DFT results

| formula | system | functional | remark | desorption energy of the gaseous product [eV] |
|---|---|---|---|---|
| SiO2(101) surface (α-cristobalite) bearing 4.9 OH/nm² as single silanols | reaction O-SiMe3* + ZrCp(NMe2)3 → O-Zr(C5H5)(NMe2)2* + SiMe3(NMe2) (inhibitor's displacement; following O-H* + SiMe3(NMe2) → O-SiMe3* + HNMe2; the grafted Si is bonded to one O of the surface), 1.63 nm² cell | ωB97M-V//r²SCAN+rVV10 | not checked against measurements; includes a rearrangement after desorption | -0.74 |